| Formula | Case | Functional | Fermi contact hyperfine coupling a_iso of ¹⁷O [MHz] | ¹⁷O dipolar hyperfine coupling T (A∥ = a_iso + 2T) [MHz] | Oxygen-17 quadrupole coupling constant (QCC) [MHz] | Local spin population from Voronoi analysis [electrons] |
|---|---|---|---|---|---|---|
| m-HfO₂ | substitutional carbon on the oxygen site complexed with substitutional niobium on the hafnium site, charge +2, spin 1/2, on the O site with 3 Hf at a mean 2.08 Å, about C1 symmetry, nucleus: O with 1 Nb at 2.13 Å and 3 Hf at 2.13 to 2.33 Å, 2.76 Å from the atom with the most spin | PBEsol on HSE06 geometries | -4.77 | -2.93 | 1.11 | 0.019 |